{"compound": "amorphous In-Zn oxide (In:Zn = 1:2)", "system": "Zn atom (bonded to 3 O and 1 H; to 4 O without the defect; 1.67 Å from the defect) at an O vacancy holding one H (charge +1; as H on metal; the missing O was bonded to 5 Zn; nearest metals Zn at 1.9 Å, Zn at 2.0 Å, Zn at 2.1 Å, Zn at 2.4 Å and Zn at 2.5 Å)", "method": "r2SCAN meta-GGA", "remark": "not checked against measurements; a learned potential made the glass; without the cell's charged background, about 0.2 eV higher per unit of positive charge; with the core hole its sign may differ", "initial-state Zn 1s binding-energy shift (relative to its element's mean in the defect-free film) [eV]": 0.57, "initial-state Zn 1s binding-energy shift (relative to the same atom without the defect) [eV]": 0.29}
{"compound": "reaction Mo(cyclo[CCHCHCHCH])(Cp)* → Mo(Cp)* + cyclo[CCHCHCHCH]* on Mo/N-terminated β-Mo2N(001)", "method": "r2SCAN+rVV10//rev-vdW-DF2", "remark": "this method puts whole depositions too far uphill; an adsorbate's ring lies on the surface, and has nearly left its metal", "reaction energy (each species adsorbed separately) [eV]": 0.45}
{"compound": "S-substituted AlSb (F-43m, 3.12% S occupancy on the Sb site, 5.4×10²⁰ cm⁻³)", "system": "neutral dopants in a periodic supercell, lattice constants fixed at the undoped r2SCAN+rVV10 values, without SOC", "method": "r2SCAN meta-GGA", "remark": "not checked against measurements; its carriers are neither clearly free nor bound; the conduction band edge is ill-defined", "shift on doping of the lowest level into which the conduction band edge splits [eV]": -0.162, "spectral weight of the lowest level into which the conduction band edge splits [%]": 35, "shift on doping of the second-lowest level into which the conduction band edge splits [eV]": 0.043, "spectral weight of the second-lowest level into which the conduction band edge splits [%]": 61}
{"compound": "bare GaP (110) surface", "system": "reaction AsH2C(CH3)3(g) → AsHC(CH3)3* + H* (dissociative adsorption; AsHC(CH3)3 goes to the Ga atom and H to the P atom) at two bonded surface atoms (bare Ga and bare P), in-plane supercell area of 1.25 nm²", "method": "transition-state theory on HSE06-D3(BJ)//r2SCAN+rVV10", "remark": "r2SCAN+rVV10 missed its lab check on barriers", "log10 of the rate constant of crossing the barrier in s⁻¹ (from the adsorbed state, 400 °C)": 4.8, "log10 of the rate constant of crossing the barrier in s⁻¹ (from the adsorbed state, 550 °C)": 6.3, "log10 of the rate constant of crossing the barrier in s⁻¹ (from the adsorbed state, 700 °C)": 7.4}
{"compound": "Ru(OH)* → RuO* + H* on Al/Ru-terminated RuAl(110)", "method": "optB88-vdW//rev-vdW-DF2", "remark": "the same calculation in rev-vdW-DF2 missed its lab check", "activation barrier from the adsorbed reactant [eV]": 1.09}
{"compound": "AlN (0001) face with adsorbed fluorine (F/top-layer Al atomic ratio = 0.75)", "system": "surface Al atom (bonded to 3 N, and to S of the adsorbate; 1.8 Å below the adsorbate-free surface's top heavy atom) beside intact adsorbed EtSH, coverage = 1.00/nm2", "method": "HSE06 ΔSCF on r2SCAN+rVV10 geometries", "remark": "its lab check passed, but had no case like this; the slab has an unscreened polarization field; the slab's own field lowers the top's lines by roughly 0.55 eV against the substrate's; its calibration, in a metal, may not carry over; a bond of the surface opens", "core-level Al 2p3/2 binding energy (from the vacuum level of the adsorbate-free surface, calibrated to one measured line) [eV]": 80.10}
{"compound": "a-GaZnO (Ga:Zn = 2:1)", "system": "Zn atom (bonded to 4 O; 3.89 Å from the defect) at interstitial H (charge -1; as H on metal; nearest metals Ga at 1.5 Å, Zn at 2.4 Å, Ga at 2.5 Å, Ga at 2.9 Å and Ga at 3.3 Å)", "method": "r2SCAN meta-GGA", "remark": "such values missed their lab check; a learned potential made the glass; usually not the lowest form at this charge", "quadrupole coupling C_Q of ⁶⁷Zn [MHz]": 23.3, "field-gradient asymmetry η": 0.50}
{"compound": "thermal ALD of Rh on Rh(100) from Rh(acac)(cod), then O3", "system": "doses: 10 Pa for 2 s then 100 Pa for 10 s, with 5 s purges, acac: acetylacetonate, cod: 1,5-cyclooctadiene", "method": "a mean-field microkinetic model on r2SCAN+rVV10//rev-vdW-DF2 (worse than guessing on published processes)", "remark": "this model missed its lab check; the model has no sink for the precursor's carbon, so any that stays limits growth; saturation is unsure, as dense layers rebuild the surface; no growth of Rh, with solid RhO2 favoured; that may be false, as this functional puts deposition too far uphill", "net Rh growth per cycle (100 °C) [atoms/nm²]": 0.00}